Q: What does PBE+D3(BJ) give for Zn2SbI [P3m1] (remark: without LO-TO splitting)?
A: The top optical phonon is 208 cm⁻¹.

Q: What does MACE-MPA-0 (machine-learned potential) give for cubic SnAuCuAg [F-43m, #216]?
A: The energy of formation is 0.04 eV per atom.